Calculations on the (010) facet of yttrium scandium indium nitride Y3Sc2InN6 (Cmmm) (14.2 Å film) with HSE06 yield a mean nearest-neighbor separation of 2.269 Å, an extent of the slab's atomic coordinates along the surface normal of 11.96 Å and a shortest interatomic contact of 2.162 Å.